Calculated properties

Calculations on the gas-phase dissociative ionization e⁻ + HfFCl2 → HfCl2⁺ + F + 2 e⁻ with B2GP-PLYP-D3(BJ)//ωB97X-D3(BJ) (remark: not checked against measurements) yield a thermochemical threshold E<sub>th</sub>(0 K) of 14.27 eV.

Calculations on the band of the O-H stretch of hydrogen-bonded OH bonded to Si (one mode per cell) at the reacting site after the step O-H* + O-SiMe2(NMe2)* → (O)2SiMe2* + HNMe2 (earlier: SiMe2(NMe2)2 binds at O-H and loses NMe2 as HNMe2) on amorphous SiO<sub>2</sub> with 4.1 OH/nm² (1.5 nm² supercell) with r2SCAN+rVV10 (remark: one small patch, and a learned potential made the glass; the product may have lower forms) yield an average length of the stretching bonds of 0.973 Å, a longitudinal interatomic force constant (Cartesian IFC) of the bond of 43.7 eV/Å² and a hydrogen-bonding distance r(H···O) of 1.79 Å.

With ωB97M-V//PBE0-D3(BJ), we obtain for the gas-phase reaction Ir(hfac)(CO)2 → Ir(hfac)(CO) + CO (hfac: hexafluoroacetylacetonato) (remark: not checked against measurements) a DH_298 (bond dissociation enthalpy) of 275.7 kJ/mol, a Gibbs free energy of reaction at 298 K and 1 bar of 227 kJ/mol, a Gibbs free energy of reaction at 500 K and 1 bar of 193 kJ/mol and a Gibbs free energy of reaction at 700 K and 1 bar of 159 kJ/mol.

With PBEsol, we obtain for interstitial arsenic diffusion in theta-Al<sub>2</sub>O<sub>3</sub> (space group C2/m, #12) (path: the lowest for long-range travel along one line, charge -1) (remark: not checked against measurements) an activation energy for migration of 0.07 eV.

Calculations on the reaction Mo(N(CH3)2)3N* → Mo(N(CH3)2)2N* + N(CH3)2* on Mo/N-terminated β-Mo2N(001) with harmonic transition-state theory on rev-vdW-DF2 (remark: this method missed its lab check on barriers) yield a log10(k<sub>1</sub>/s⁻¹), forward step, T = 200 °C of 6.4, a log10(k<sub>1</sub>/s⁻¹), forward step, T = 300 °C of 7.6, a log10(k<sub>1</sub>/s⁻¹), forward step, T = 400 °C of 8.4 and a log10(k<sub>rev</sub>/s⁻¹) at 300 °C, per site at unit coverages of 6.2.

With ωB97M(2)//PBE0-D3(BJ), we obtain for the gas-phase reaction GaBr3 → GaBr2 + Br (remark: not checked against measurements) a DH_298 (bond dissociation enthalpy) of 342.6 kJ/mol.

With HSE06 on r2SCAN geometries, we obtain for an O atom (bonded to 2 In and 2 Zn; 2.90 Å from the defect) at interstitial H (charge +1; as a hydroxyl; nearest metals Zn at 2.3 Å, In at 2.3 Å, Zn at 2.4 Å, Ga at 2.7 Å and Zn at 3.0 Å) in In-Ga-Zn oxide (amorphous, 2:1:3 metal atomic ratio) (remark: such values missed their lab check; a learned potential made the glass) a ¹⁷O QCC (C_Q) of 1.85 MHz.

With transition-state theory on r2SCAN+rVV10, we obtain for tetrakis(dimethylamido)molybdenum adsorbed on a full inhibitor layer of bis(dimethylamino)dimethylsilane (bound by SiMe2(NMe2)2 → SiC4H12N* + C2H6N*; 1.3 per nm²), less one molecule per cell, on clean tungsten (110) surface (1.48 nm² surface unit cell) (remark: not checked against measurements; the inhibitors move aside, over an unknown barrier; with estimated vibrations) an E<sub>a</sub>(molecular desorption, 250 °C) in the Arrhenius rate law of 3.28 eV, a log10 of the prefactor of molecular desorption in s⁻¹ at 250 °C of 23.1, a lg(k<sub>des</sub>/s⁻¹), molecular desorption, T = 150 °C of -16.0, a lg(k<sub>des</sub>/s⁻¹), molecular desorption, T = 250 °C of -8.5 and a lg(k<sub>des</sub>/s⁻¹), molecular desorption, T = 350 °C of -3.4.

With r2SCAN, we obtain for V_O near the a-SiO<sub>2</sub>/a-InGaZnO<sub>4</sub> interface (0.3 Å into the amorphous SiO2 from interface 1, at a site bonded to 1 In + 1 Si + 1 Zn, Fermi level at the VBM of amorphous InGaZnO4, against O2 molecules) (remark: one site in one model; a nearby site is lower; a lower state of another sort isn't counted; not converged with the cell's size; not checked against measurements) a defect formation energy in charge state +2 of 1.67 eV.

Calculations on In-doped SiGe (F-43m, 8.7×10²⁰ cm⁻³, 3.7% of Ge sites substituted) (ordered-alloy model without spin-orbit coupling, periodic arrangement of neutral dopant atoms, undoped bulk r2SCAN cell dimensions) with TASK on r2SCAN geometries (remark: the same calculation in HSE06 missed its lab check) yield a theoretical doping-induced band gap change between the host-like band edges of -0.180 eV.

With ωB97M-V//ωB97X-D3(BJ), we obtain for the gas-phase dissociative ionization e⁻ + InMe(OSiH3) → In(OSiH3)⁺ + CH3 + 2 e⁻ (remark: not checked against measurements) a thermochemical threshold E<sub>th</sub>(0 K) of 9.87 eV.

With r2SCAN+rVV10//rev-vdW-DF2, we obtain for the reaction Hf(NH2)I2* → HfI2* + NH2* on Hf/N-terminated HfN(100) (remark: this method puts whole depositions too far uphill; the program warned about an electronic state) a reaction energy with each species adsorbed separately of 0.67 eV.

With PBE0-D3(BJ)//ωB97X-D3(BJ), we obtain for the gas-phase dissociative electron attachment e⁻ + GeMe3Br → GeMe2Br⁻ + CH3 (remark: not checked against measurements) a thermochemical threshold E<sub>th</sub>(0 K) of 1.29 eV.

With RPBE//rev-vdW-DF2, we obtain for CH<sub>3</sub>C(CH)N adsorbed on the Mo (321) facet (remark: the same calculation in rev-vdW-DF2 missed its lab check) a formation energy relative to CH<sub>4</sub>(g), NH<sub>3</sub>(g) and H<sub>2</sub>(g) of 2.47 eV.

Calculations on an O atom (of a hydroxyl; neighbours In at 2.22 Å (which has 6 O), In at 2.25 Å (6 O), Zn at 2.32 Å (5 O); H at 0.976 Å; 0.98 Å from the defect) at interstitial H (charge +1; as a hydroxyl; nearest metals Zn at 2.3 Å, In at 2.7 Å, In at 2.7 Å, In at 2.8 Å and Zn at 3.0 Å) in InGaZnO<sub>4</sub> (amorphous, quench rate = 3 K/ps) (1 eV broadening, energies calibrated against the measured ZnO peak) with r2SCAN with a full core hole (remark: such values missed their lab check; a learned potential made the glass) yield an O K-edge absorption threshold (taken at a cross-section of 0.25 Mb) of 533.43 eV, a spectral centroid E<sub>c</sub> of the oxygen K-edge absorption in the range 528 to 548 eV of 538.99 eV, an O K-edge XAS peak position (1st of 2 peaks) of 535.6 eV and a photon energy of O K-edge absorption peak 2 of 2 of 539.3 eV.

With rev-vdW-DF2, we obtain for the band of the antisymmetric Si-H stretch of SiH3 bonded to Si (one mode per cell) at the reacting site after the step Si2H6(g) → Si2H5* + H* (at an adatom and the nearest rest atom (bare Si and bare Si)) on clean Si(111)-2×2 with adatoms (1.5 nm² supercell) (remark: the product may have lower forms) an average length of the stretching bonds of 1.497 Å.